Simulation summary

Task: estimate the DFT (PBEsol) result for an atomically thin sheet of Bi2SSeTe (+0.75% in-plane biaxial strain).
Answer: E_strained − E_unstrained 0.591 meV atom⁻¹ and mean in-plane 2D stress (positive = tensile) 0.587 N/m

Q: What does DFT (LDA) give for BaSr2Sn3O6 [C2] (-1.2% biaxial strain in the (001) plane)?
A: The E_strained − E_unstrained is 1.217 meV atom⁻¹ and the mean in-plane normal stress in the tension-positive convention is -1.087 GPa.

Q: What does DFT (PBEsol) give for CdCu2Te4Ti [I-42m] (uniaxially strained by +0.5% along [110])?
A: The E_strained − E_unstrained is 0.093 meV atom⁻¹ and the longitudinal stress in uniaxial tension (+) or compression (−) is 0.212 GPa.

Q: What does optB88-vdW give for zinc-blende AsGa ((001) in-plane biaxial strain of +3%, no out-of-plane cell relaxation)?
A: The E_strained − E_unstrained is 16.46 meV atom⁻¹ and the mean in-plane normal stress in the tension-positive convention is 3.622 GPa.

Task: estimate the SevenNet-l3i5 (machine-learned potential) result for AlGaIn2O6 [P-6m2] (uniaxially strained by +1.6% along [0001]).
Answer: E_strained − E_unstrained 1.818 meV atom⁻¹ and longitudinal stress in uniaxial tension (+) or compression (−) 3.158 GPa

Task: estimate the revPBE result for HfO4Ti [I-4m2] ((001) plane strained biaxially by -0.8%).
Answer: E_strained − E_unstrained 1.469 meV atom⁻¹ and mean in-plane normal stress in the tension-positive convention -2.060 GPa

Q: What does MACE-MPA-0 (machine-learned potential) give for Co2NiPt5Si8 [Cm] (uniaxially strained by -1% along [100])?
A: The E_strained − E_unstrained is 0.703 meV atom⁻¹ and the longitudinal stress in uniaxial tension (+) or compression (−) is -1.594 GPa.

Task: estimate the MACE-MPA-0 (machine-learned potential) result for C8Ta7Zr [I4/mmm] ((001) plane strained biaxially by +2.4%).
Answer: E_strained − E_unstrained 30.66 meV atom⁻¹ and mean in-plane normal stress in the tension-positive convention 17.11 GPa

Task: estimate the DFT (PBE) result for cubic BaO3Zr [Pm-3m] (uniaxially strained by +0.75% along [001]).
Answer: E_strained − E_unstrained 0.609 meV atom⁻¹ and longitudinal stress in uniaxial tension (+) or compression (−) 1.863 GPa

Task: estimate the PET-OMAD-S (machine-learned potential) result for Cu5Lu [F-43m] ((001) plane strained biaxially by +2%).
Answer: E_strained − E_unstrained 5.209 meV atom⁻¹ and mean in-plane normal stress in the tension-positive convention 2.975 GPa

Task: estimate the DFT (PBE) result for GeMgO4Zn [I212121] (uniaxially strained by +2.4% along [010]).
Answer: E_strained − E_unstrained 1.138 meV atom⁻¹ and longitudinal stress in uniaxial tension (+) or compression (−) 1.335 GPa

Task: estimate the PET-OMat-S+D3(BJ) (machine-learned potential) result for β-N4Si3 ((0001) plane strained biaxially by +0.5%).
Answer: E_strained − E_unstrained 0.847 meV atom⁻¹ and mean in-plane normal stress in the tension-positive convention 2.638 GPa

Q: What does PET-OMAD-S (machine-learned potential) give for a sheet of Sn2GeMgO4 (+1.6% uniaxial strain along a shortest lattice vector, other dimensions held)?
A: The E_strained − E_unstrained is 1.565 meV atom⁻¹ and the 2D uniaxial stress σ (positive in tension) is 0.871 N/m.

Task: estimate the DFT (PBEsol) result for O5Ta2 [Pbam] ((001) plane strained biaxially by -3%).
Answer: E_strained − E_unstrained 8.644 meV atom⁻¹ and mean in-plane normal stress in the tension-positive convention -2.621 GPa

Task: estimate the DFT (PBEsol) result for Al2AsP [R3m] (uniaxially strained by -1.5% along [0001]).
Answer: E_strained − E_unstrained 2.099 meV atom⁻¹ and longitudinal stress in uniaxial tension (+) or compression (−) -2.032 GPa

Q: What does PET-OMAD-S (machine-learned potential) give for AlIn3N4 [C2/m] (uniaxially strained by +2% along [001])?
A: The E_strained − E_unstrained is 2.572 meV atom⁻¹ and the longitudinal stress in uniaxial tension (+) or compression (−) is 3.444 GPa.

Q: What does PET-OMat-S (machine-learned potential) give for O6Si2Ti [C222] (+1.5% [001]/[100] shear strain)?
A: The E_strained − E_unstrained is 0.229 meV atom⁻¹ and the τ_shear is 0.290 GPa.

Task: estimate the PET-MAD-S 1.6 (machine-learned potential) result for anti-CdCl2-type Cs2O ((0001) plane strained biaxially by +2.4%) (remark: doubtful: it relaxed to a cell whose proportions differ from the given one's by over 8%).
Answer: E_strained − E_unstrained 2.106 meV atom⁻¹ and mean in-plane normal stress in the tension-positive convention 0.513 GPa

Q: What does DFT (LDA) give for CoMnNi2 [Pmmm] ((001) plane strained biaxially by -2.4%) (remark: not the ground state; doubtful)?
A: The E_strained − E_unstrained is 17.51 meV atom⁻¹ and the mean in-plane normal stress in the tension-positive convention is -12.29 GPa.

Task: estimate the PET-OMAD-S+D3(BJ) (machine-learned potential) result for S3Sb4Se3 [Pm] ((001) plane strained biaxially by +1.2%).
Answer: E_strained − E_unstrained 2.046 meV atom⁻¹ and mean in-plane normal stress in the tension-positive convention 1.127 GPa

Q: What does DFT (PBEsol) give for BaSrTi2O6 [Cm] (+3% shear strain between [100] and [010])?
A: The E_strained − E_unstrained is 1.304 meV atom⁻¹ and the τ_shear is 1.357 GPa.

Task: estimate the DFT (PBEsol) result for pyrite-type IrO2 ((111) plane strained biaxially by +1%).
Answer: E_strained − E_unstrained 3.622 meV atom⁻¹ and mean in-plane normal stress in the tension-positive convention 5.838 GPa

Task: estimate the BLYP result for YSc2N3 [I4/mmm] (+2.4% biaxial strain in the (001) plane).
Answer: E_strained − E_unstrained 14.61 meV atom⁻¹ and mean in-plane normal stress in the tension-positive convention 7.272 GPa

Q: What does DFT (PBEsol) give for HfSe8Ti2Zr [C222] ((010) plane strained biaxially by -2.25%)?
A: The E_strained − E_unstrained is 17.72 meV atom⁻¹ and the mean in-plane normal stress in the tension-positive convention is -5.521 GPa.